First-principles data

Compound & Space group & Case & Theory & Remark & Change in the rigid work of separation per Al atom (from the pure crystal's) [eV] & Peak traction (in rigid separation) [GPa] & Relative change in the peak traction (from the pure crystal's) [%] \\
\hline
Cu & #225 & (111) cleavage through a layer of substitutional Al on Cu sites, 2.01 Al per nm² or 1 per 9 primitive cells of the plane, neutral cell, cut between atomic planes 2.06 Å apart & DFT-r2SCAN & not checked against measurements & -0.17 & 22.0 & -0.8 \\